DFT results

WC run on CaH6LaNa (#143) finished: calculated E_gap = 2.97 eV
HSE06 run on As2GeMg (#122), under 4.5 GPa pressure (remark: without LO-TO splitting) finished: ω_max(Γ) = 323 cm^-1
PBEsol run on CdCu6In (#187) finished: electrical resistivity at 300 K = 5.2 μΩ-cm
r²SCAN+rVV10 run on Pb5SnTe6 (#12) finished: volume per atom = 33.8 Å^3/atom
PBEsol run on AgCaGa2Ge (#107) finished: lowest optical-branch frequency at the BZ center (negative for an imaginary mode) = 69.23 cm^-1, basal-plane resistivity due to electron-phonon scattering at 300 K = 13.25 μΩ-cm, c-axis resistivity due to electron-phonon scattering at 300 K = 82.64 μΩ-cm, λ_ep = 0.374, mean free path l_e of conduction electrons at 300 K = 11.62 nm
r2SCAN run on MgTlF3 (Pm-3m), at 2 GPa finished: calculated E_gap = 4.61 eV
PET-MAD-S 1.6 (machine-learned potential) run on AgKPo (#129) (remark: without LO-TO splitting) finished: ω_max(Γ) = 119 cm^-1
LDA run on Co4MoTa (#216), cell parameters taken from HfMoCo4 finished: density of states within about 0.2 eV of the Fermi energy = 1.808 states/eV per atom, highest spin moment of any atom = 0.000 Bohr magnetons
PBEsol run on AgMo3 (#71) (remark: without LO-TO splitting) finished: ω_max(Γ) = 252 cm^-1
PBEsol run on Al3Ni2Ru (#123) finished: bulk modulus K = 185 GPa
optPBE-vdW run on MgO6Sr2Te (#12) finished: formation energy per atom = -2.54 eV/atom
r2SCAN run on Co3Ni2Pt (#123) finished: density of states within about 0.2 eV of the Fermi energy = 0.908 states/eV per atom, spin polarization near E_F = -66.30 %, highest spin moment of any atom = 2.060 Bohr magnetons
PBEsol run on HgZn4SeTe4 (Cm), +0.75% biaxial strain in the (001) plane finished: lowest optical-branch frequency at the BZ center (negative for an imaginary mode) = 26.85 cm^-1
PBEsol run on CNi6Zn2 (#225) finished: lowest optical-branch frequency at the BZ center (negative for an imaginary mode) = 128.1 cm^-1
optB88-vdW run on S3Se3Ti2V (#156) finished: calculated E_gap = 0.00 eV
PBEsol run on B2NRh2Sr (#139) finished: bulk modulus K = 191 GPa